r²SCAN with HSE06 band edges predicts that substitutional nitrogen on the sulfur site (NS) in HgMg2S3 (#43) (site 16b at 0 0.25 0.37, in the growth that favours it most) (remark: further charges may be stable) has a formation energy with Fermi level at valence band top (charge +3) of 2.50 eV, a formation energy with Fermi level at valence band top (charge +2) of 2.74 eV, a formation energy with Fermi level at valence band top (charge +1) of 3.42 eV and a formation energy with Fermi level at valence band top (charge -1) of 5.00 eV. r2SCAN predicts that a (001)-oriented surface of Rh2ScGe (#139) (a half layer of Rh termination above ScGe) has an outer atoms move out from slab middle (Rh) of -0.33 Å.